Simulation summary

According to r2SCAN, Li3VS4 in I-42m has a ρ of 2.02 g/cc, an energy above the convex hull of competing phases of 17 meV atom⁻¹ and a cohesive energy of 3.90 eV per atom.
At the r2SCAN+rVV10 level, bismuth tin selenide (Bi₂SnSe₄) in C2/m shows a ρ of 6.83 g/cc, an energy above the convex hull of competing phases of 19 meV atom⁻¹ and a cohesive energy of 3.20 eV per atom.
At the r2SCAN level, Ga3 Li2 O8 Sb1 in R3̄m shows a ρ of 5.33 g/cc, an energy above the convex hull of competing phases of 20 meV atom⁻¹ and a cohesive energy of 4.67 eV per atom.
Experiment gives Al1 K1 O8 S2 (P321) a density of 2.75 g/cm³. At the r2SCAN level, Al1 K1 O8 S2 in R3̄ shows a ρ of 2.81 g/cc, an energy above the convex hull of competing phases of -31 meV atom⁻¹ and a cohesive energy of 4.81 eV per atom.
At the r2SCAN level, O9 P2 Si2 in R3̄ shows a ρ of 2.61 g/cc and a cohesive energy of 5.73 eV per atom.
At the r2SCAN level, Li3P2 in Immm shows a ρ of 1.81 g/cc, a cohesive energy of 2.94 eV per atom and a total density of states (TDOS) at E_F of 0.213 per eV per atom.
Experiment gives ZnInGaO4 (R-3m) a density of 6.1 g/cm³ (single crystal, epitaxial film, X-ray reflectivity). According to r2SCAN+rVV10, zinc indium gallium oxide (ZnInGaO₄) in R3m has a ρ of 6.45 g/cc, an energy above the convex hull of competing phases of 24 meV atom⁻¹ and a cohesive energy of 4.61 eV per atom.
At the HSE06 level, SrCaZnBiAs in Pnma shows a ρ of 5.64 g/cc and an energy above the convex hull of competing phases of 19 meV atom⁻¹.
At the r2SCAN+rVV10 level, Cu1 Ga3 P2 S2 in P4̄m2 shows a ρ of 4.30 g/cc, an energy above the convex hull of competing phases of 15 meV atom⁻¹ and a cohesive energy of 3.91 eV per atom.
At the r2SCAN+rVV10 level, lutetium zirconium antimonide (LuZrSb) in I4/mmm shows a ρ of 8.93 g/cc, an energy above the convex hull of competing phases of 11 meV atom⁻¹, a cohesive energy of 5.32 eV per atom and a total density of states (TDOS) at E_F of 0.89 per eV per atom.
At the r2SCAN+rVV10 level, Cl6 Li2 Te1 in P3̄1m shows a ρ of 2.84 g/cc, an energy above the convex hull of competing phases of 9 meV atom⁻¹ and a cohesive energy of 2.89 eV per atom.
At the r2SCAN level, Ca1 La2 Si2 Te2 in R3̄m shows a ρ of 5.31 g/cc, an energy above the convex hull of competing phases of 12 meV atom⁻¹, a cohesive energy of 4.81 eV per atom and a total density of states (TDOS) at E_F of 0.28 per eV per atom.
According to r2SCAN, F1 O2 V1 in Cc has a ρ of 3.44 g/cc, an energy above the convex hull of competing phases of -5 meV atom⁻¹ and a cohesive energy of 5.45 eV per atom.
According to PBEsol, molybdenum technetium silicide (MoTc₂Si₂) in I4mm has a ρ of 8.71 g/cc and a total density of states (TDOS) at E_F of 0.70 per eV per atom.
According to r2SCAN, barium palladium gold phosphide (BaPd₂AuP) in P4/nmm has a ρ of 9.30 g/cc, an energy above the convex hull of competing phases of 25 meV atom⁻¹, a cohesive energy of 4.17 eV per atom and a total density of states (TDOS) at E_F of 0.58 per eV per atom.
As measured, Na4 O7 P2 (P212121) has a density of 2.45 g/cm³. According to r2SCAN, Na4 O7 P2 in P2₁2₁2₁ has a ρ of 2.63 g/cc, an energy above the convex hull of competing phases of -17 meV atom⁻¹ and a cohesive energy of 4.80 eV per atom.
According to PBE, LuZn₂In₂ intermetallic in I4/mmm has a ρ of 8.31 g/cc, an energy above the convex hull of competing phases of 113 meV atom⁻¹, a cohesive energy of 2.37 eV per atom and a total density of states (TDOS) at E_F of 0.21 per eV per atom.
Experimentally, InI3 (P21/c) has a density of 4.69 g/cm³ (monoclinic, 298 K) and a cohesive energy of 2.06 eV per atom (heats of formation). According to r2SCAN+rVV10, InI3 in P21/c has a ρ of 4.79 g/cc, an energy above the convex hull of competing phases of 33 meV atom⁻¹ and a cohesive energy of 2.33 eV per atom.
In the lab, BeF2 (amorphous, glass) shows a density of 1.99 g/cm³. In the lab, BeF2 (phase not stated) shows a cohesive energy of 5.187 eV per atom. According to r2SCAN+rVV10, beryllium fluoride (BeF₂) in P4₁2₁2 has a ρ of 2.41 g/cc, an energy above the convex hull of competing phases of 9 meV atom⁻¹ and a cohesive energy of 5.40 eV per atom.
At the r2SCAN level, Li5NiCuSi2 in P3m1 shows a ρ of 2.87 g/cc, a cohesive energy of 3.12 eV per atom and a total density of states (TDOS) at E_F of 0.274 per eV per atom.
According to r2SCAN, lanthanum yttrium beryllium carbide (LaYBe₄C₄) in P4/mmm has a ρ of 5.12 g/cc, a cohesive energy of 5.58 eV per atom and a total density of states (TDOS) at E_F of 0.259 per eV per atom.
According to r2SCAN+rVV10, KP in P212121 has a ρ of 2.14 g/cc, an energy above the convex hull of competing phases of -10 meV atom⁻¹ and a cohesive energy of 2.80 eV per atom.
According to r2SCAN, InNbO3 in I41md has a ρ of 5.67 g/cc, an energy above the convex hull of competing phases of 62 meV atom⁻¹ and a cohesive energy of 5.76 eV per atom.
Experimentally, SnTaS2 (P63/mmc) has a density of 7.31 g/cm³ (density from cell, neutron powder diffraction). At the r2SCAN level, tin tantalum sulfide (SnTaS₂) in P6̄m2 shows a ρ of 7.19 g/cc, an energy above the convex hull of competing phases of 4 meV atom⁻¹, a cohesive energy of 5.22 eV per atom and a total density of states (TDOS) at E_F of 0.26 per eV per atom.